Computed values

Crystal & Space group & Case & experiment & Functional & Remark & Result \\
\hline
orthorhombic Ag$_{2}$MgSnTe$_{4}$ & Fmm2, #42 & - & - & PBEsol+D3(BJ) & doubtful: it includes the strain energy of another functional's geometry & energy relative to the ordered I$\bar{4}$ structure 4.615 meV per atom \\
tetragonal Fe$_{2}$InZr$_{2}$ & P4/mbm, #127 & - & - & r²SCAN & doubtful & cell volume per atom 18 Å^3/atom \\
rutile O$_{2}$V & P4$_{2}$/mnm, #136 & up-up-down-down antiferromagnetic order & - & LDA & - & max. atomic spin moment m$_{s}$ 0.170 μ_B; total energy difference ΔE relative to the FM-initialised state 19.18 meV per V atom \\
orthorhombic PdSiV & Pnma, #62 & - & - & r²SCAN & doubtful & E$_{f}$ -0.5 eV atom⁻¹ \\
triclinic C$_{10}$H$_{6}$Cl$_{2}$N$_{2}$S$_{2}$ & P$\bar{1}$, #2 & under 1 GPa pressure & - & DD-r²SCANH & - & calculated band gap 4.2 eV \\
monoclinic Cu$_{2}$S$_{3}$Si & - & +3% equibiaxial strain in (001), other strain components zero & - & r²SCAN & - & average electron effective mass 0.24 m_e \\
W3TaB4 & Amm2 & +1% biaxial strain in the (100) plane & - & PBEsol & - & N(E) within ~0.2 eV of E$_{F}$ 0.326 states/eV per atom; strain energy per atom 4.023 meV per atom; mean in-plane stress (negative in compression) 6.168 GPa \\
Ca2TiO4 & P4122 & - & - & PBEsol & doubtful & hole effective mass m$_{h}$* harmonically averaged over directions 2.003 m_e \\
ZrPtS4 & P2/m & - & - & optB88-vdW & doubtful & hole effective mass m$_{h}$* harmonically averaged over directions 0.648 m_e \\
rhombohedral CdSe & R$\bar{3}$m, #166 & - & CdSe (P63mc): band gap 1.74 eV (300 K) & MVS & - & calculated minimum direct band gap 1.936 eV \\
trigonal Cd$_{6}$SSe$_{4}$Te & P3m1, #156 & - & - & HSE06 & - & calculated band gap 0.0 eV \\
monoclinic PbS$_{4}$Sn$_{2}$Zn & P2/m, #10 & - & - & PBEsol & - & E$_{f}$ -0.4 eV atom⁻¹ \\
tetragonal AlNi$_{2}$Ta & P4/mmm, #123 & - & - & PBEsol & - & incompressibility 200 GPa \\
wolframite-type ScTaO4 & P2/c & - & - & optPBE-vdW & doubtful: it includes the strain energy of another functional's geometry & E$_{f}$ -3.4 eV atom⁻¹ \\
monoclinic AlHfN$_{6}$Zr$_{4}$ & C2/m, #12 & under biaxial strain of -1% in the (001) plane & - & HSE06 & - & calculated band gap 0.0 eV \\
triclinic AtI$_{3}$N$_{4}$Zr$_{4}$ & P$\bar{1}$, #2 & - & - & HSE06+D3(BJ) & - & calculated band gap 2.0 eV \\
Sc3SiSe2 & C2/c & - & - & MACE-MPA-0 (machine-learned potential) & - & E$_{f}$ -1.4 eV atom⁻¹ \\
tetragonal As$_{4}$GeMgSiZn & I$\bar{4}$, #82 & under uniaxial strain of +2.4% in the [110] direction & - & r²SCANh & - & calculated band gap 1.7 eV \\
triclinic Ga$_{2}$HgO$_{2}$Se$_{2}$ & P1, #1 & - & - & SevenNet-l3i5 (machine-learned potential) & without LO-TO splitting & top zone-centre optical mode 612 cm⁻¹ \\
rhombohedral As$_{3}$Ga$_{4}$InP$_{2}$ & R3m, #160 & - & - & HSE06 & - & calculated minimum direct band gap 1.043 eV \\
monoclinic Cd$_{7}$S$_{5}$Se$_{2}$ & C2/m, #12 & - & - & MACE-MPA-0 (machine-learned potential) & - & cell volume per atom 22 Å^3/atom \\
orthorhombic BrCl$_{3}$CsFr$_{3}$ & Amm2, #38 & - & - & PET-MAD-S 1.6 (machine-learned potential) & - & E$_{f}$ -2.1 eV atom⁻¹ \\
monoclinic NbO$_{8}$Ti$_{2}$V & P2/m, #10 & under biaxial strain of +1.5% in the (001) plane & - & HSE06 & - & net magnetization 0.2 μB/atom \\
rhombohedral Bi$_{2}$CaSn$_{2}$ & R$\bar{3}$m, #166 & under biaxial strain of -2% in the (10$\bar{1}$0) plane & - & LDA & - & cell volume per atom 30 Å^3/atom \\